Simulation summary

| crystal | space group | method | electron DOS mass mde [m₀] | effective density of states in the conduction band at room temperature [per cm³] | E_CB2 − E_CB1 [eV] | mh* [m₀] | hole density-of-states effective mass [m₀] | Nv at room temperature [per cm³] |
|---|---|---|---|---|---|---|---|---|
| AgAsBaS4 | I-4 | r2SCAN+rVV10 | 6.0 | 3.7e+20 | 1.24 | 2.7 | 3.1 | 1.4e+20 |